amorphous InGaZnO4 of low density (5.53 g/cm³), Zn atom (bonded to 4 O; 3.06 Å from the defect) at an O vacancy holding one H (charge +1; as H on metal; the missing O was bonded to 1 Ga and 2 Zn; nearest metals Ga at 1.7 Å, Zn at 1.8 Å, Zn at 2.4 Å, Zn at 3.3 Å and Zn at 3.4 Å)
functional: LAK on r²SCAN geometries
remark: such values missed their lab check; a learned potential made the glass
quadrupole coupling C_Q of ⁶⁷Zn: 18.2 MHz

gaseous MoS2, name: molybdenum disulfide
functional: ωB97M-V//ωB97X-D3(BJ)
remark: spin-contaminated
Mo 4d share of the orbital emptied by vertical ionization: 49 %
S 3p share of the orbital emptied by vertical ionization: 46 %
share of the orbital emptied by vertical ionization that lies outside the free atoms' occupied shells: 4 %
root-mean-square radius of the orbital emptied by vertical ionization: 1.8 Å

hexagonal close-packed Ru, aluminum–vacancy pair (V$_{Ru}$–Al$_{Ru}$), at the lowest point of the migration energy curve
functional: GGA-PBEsol
remark: a rival form or path lies close; this method missed its lab check
relaxation volume: -3.2 Å³

isolated neutral Cl–Cu diatomic system, lowest-energy spin-unrestricted solution found
functional: scalar-relativistic r²SCAN
expectation value of S² (1.1 Å apart): 0.00
expectation value of S² (1.2 Å apart): 0.00
expectation value of S² (1.3 Å apart): 0.00
expectation value of S² (1.4 Å apart): 0.00
expectation value of S² (1.5 Å apart): 0.00
expectation value of S² (1.6 Å apart): 0.00